Simulation summary

underdense amorphous InGaZnO4 of density 5.24 g/cm³, O atom (bonded to 1 In and 2 Ga; 2.95 Å from the defect) at an O vacancy holding one H (charge +1; as H on metal; the missing O was bonded to 1 In, 1 Ga and 1 Zn; nearest metals Ga at 1.6 Å, Zn at 2.1 Å, In at 2.5 Å, Zn at 3.0 Å and In at 3.6 Å) by r2SCAN (remark: not checked against measurements; a learned potential made the glass; without the cell's charged background, about 0.2 eV higher per unit of positive charge; with the core hole its sign may differ) → ΔE_B(O 1s, initial state) with respect to the pristine-film O average 0.51 eV, O 1s binding energy shift without final-state effects, relative to the same atom in the absence of the defect 0.43 eV